Computed values

the reaction CH3C(CH)O* → CH3C(C)O* + H* on Co(0001) by rev-vdW-DF2 (remark: this method missed its lab check) -> reaction barrier measured from the adsorbed reactant 0.66 eV
surface reaction Al(N(CH₃)₂)(CH₃)(ads) → Al(N(CH₃)₂)(ads) + CH₃(ads) on the Al termination of Al₃Ti(110) by rev-vdW-DF2 (remark: this method missed its lab check) -> reaction barrier measured from the adsorbed reactant 1.17 eV